## α-cristobalite SiO2(101) with 4.9 single silanols per nm², C atom (in C10H18HfNO; bonded to H, O and 2 C) of the adsorbed product of the step O-Hf(C5H5)(NMe2)2* + iPrOH → O-Hf(C5H5)(NMe2)(OiPr)* + HNMe2 (earlier: HfCp(NMe2)3 binds at O-H and loses NMe2 as HNMe2), coverage 0.61 per nm²
r²SCAN ΔSCF on r²SCAN+rVV10 geometries results
remark: not checked against measurements; the product may have lower forms
core-level C 1s binding-energy shift (relative to C bonded to H, O and 2 C in gaseous iPrOH): -0.37 eV
initial-state part of the C 1s shift (relative to C bonded to H, O and 2 C in gaseous iPrOH): 0.68 eV
final-state (screening) part of the C 1s shift (relative to C bonded to H, O and 2 C in gaseous iPrOH): -1.05 eV

## bare Ru(0001), C atom (in C6H6N; bonded to H and 2 C, and to Ru of the surface; C-C 1.43 to 1.44 Å, C-surface Ru 2.49 Å; one of 2 alike) of the adsorbed product of the step aniline → NHPh* + H* (aniline dissociates at a bond to H), coverage 0.99 per nm²
RPBE ΔSCF on r²SCAN+rVV10 geometries results
remark: not checked against measurements; the product may have lower forms
core-level C 1s binding-energy shift (relative to C bonded to H and 2 C in gaseous aniline, 1.39 and 1.40 Å from its heavy neighbours, after adding the adsorbate-free surface's work function): -0.40 eV